DFT results

- Sc3SiSe2 [C2/c], neutral Sc vacancy (site 1 of 2), 36-atom host supercell: DFT-PBEsol electronic density of states near the Fermi level (within about 0.4 eV) 0.282 states/eV per atom
- body-centered cubic Au, Fe at a substitutional site, substituted fraction x = 1/32: DFT-r2SCAN (remark: doubtful: the run may have ended in a false, metastable or unconverged electronic or spin state) substitution energy E_sub 0.50 eV